Compound	Space group	Method	Result
I6 Mg2 Pb1	P3̄m1, #164	HSE06+D3	calculated lowest direct bandgap 3.49 eV; D_calc 5.42 g/cc; energy relative to competing phases 20 meV per atom
Cs1 Lu1 S2	P6₃/mmc, #194	r2SCAN+rVV10	cell volume per atom 27.2 Å³ per atom
Fe2NiP6	Pnnm	PBE	cell volume per atom 13.1 Å³ per atom
Ag5Hg2Cl9	I4/mmm	HSE06	calculated E_gap 1.60 eV